DFT results

Q: What does r2SCAN meta-GGA give for Zr₃Pd₃Zn₂ (space group P6₃/mcm)?
A: The V/N is 18 Å^3/atom.

Task: estimate the r2SCAN meta-GGA result for Zr₃Co₂RhGa₃ (space group P6̄2m).
Answer: V/N 16 Å^3/atom

Task: estimate the r2SCAN meta-GGA result for BaEuCu₂S₂F₂ (space group P4mm).
Answer: V/N 18 Å^3/atom

Task: estimate the r2SCAN meta-GGA result for Nb3PTe3 (space group P63/m).
Answer: V/N 24 Å^3/atom

Q: What does r²SCAN+rVV10 give for YAgBi₂ (space group P4/nmm)?
A: The V/N is 26 Å^3/atom.

Q: What does r2SCAN meta-GGA give for LaMn₂B₆ (space group Immm)?
A: The V/N is 10 Å^3/atom.

Task: estimate the r2SCAN meta-GGA result for Mg4Pt2Ag3 (space group C2/m).
Answer: V/N 17 Å^3/atom

Task: estimate the r2SCAN meta-GGA result for SrIrSn₃ (space group I4mm).
Answer: V/N 26 Å^3/atom

Q: What does r2SCAN meta-GGA give for Mg2Au2Bi (space group P4/mbm)?
A: The V/N is 21 Å^3/atom.

Task: estimate the r2SCAN meta-GGA result for V4GeSiC2 (space group P-6m2).
Answer: V/N 11 Å^3/atom

Task: estimate the r²SCAN+rVV10 result for AlZrBr₇ (space group Pc).
Answer: V/N 36 Å^3/atom

Task: estimate the r2SCAN meta-GGA result for CaAgZn (space group Pnma).
Answer: V/N 22 Å^3/atom